DFT results

O_ads on W(110) (O2 dose 100 L, dosing temperature 300 K) / PET-MAD (a learned potential) / adsorption energy of the last O atoms: -4.42 eV / mean O adsorption energy: -4.78 eV